| crystal | case | theory | remark | result |
|---|---|---|---|---|
| α-gallium nitride | Al atom occupying a Ga lattice site, charge 0, atom: N with 1 Al at 1.89 Å and 3 Ga at 1.96 Å, 1.9 Å from the defect | HSE06 ΔSCF on r²SCAN geometries | such values missed their lab check | core-level N 1s binding-energy shift (relative to the perfect crystal) -0.08 eV |
| OH-terminated α-cristobalite SiO2(101) bearing 4.9 single Si–OH groups per square nanometer | N atom (in CHNO; bonded to H and C, and to Si of the surface) of reacted HNCO (turned into CH2NO2 (with OH from the slab, on Si)), adsorbate coverage of 0.61 per nm² | r²SCAN ΔSCF on r²SCAN+rVV10 geometries | not checked against measurements; other products may be lower | core-level N 1s binding-energy shift (relative to N bonded to H and C in gaseous HNCO) -1.14 eV; initial-state part of the N 1s shift (relative to N bonded to H and C in gaseous HNCO) 0.32 eV; final-state (screening) part of the N 1s shift (relative to N bonded to H and C in gaseous HNCO) -1.46 eV |
| clean NiSi(010) (Pnma setting, b the shortest axis) | N atom (bonded to 2 C and Si, and to Si of the surface) of intact adsorbed SiH2(NMe2)2, adsorbate coverage of 0.89 per nm² | RPBE ΔSCF on r²SCAN+rVV10 geometries | not checked against measurements; the thin slab distorts; the surface is metastable, as it has a lower form | core-level N 1s binding-energy shift (relative to N bonded to 2 C and Si in gaseous SiH2(NMe2)2, after adding the adsorbate-free surface's work function) 0.54 eV |
| Ru(0001) slab with H adatoms in threefold fcc sites at full monolayer coverage | N atom (in C8H25MoN4; bonded to 2 C and Mo; N-C 1.45 Å, N-Mo 2.02 Å) of reacted Mo(NMe2)4 (turned into C8H25MoN4 (with H from the slab, on Ru)), adsorbate coverage of 0.99 per nm² | PBEsol ΔSCF on r²SCAN+rVV10 geometries | not checked against measurements; other products may be lower | core-level N 1s binding-energy shift (relative to N bonded to 2 C and Mo in gaseous Mo(NMe2)4, after adding the adsorbate-free surface's work function) -0.42 eV |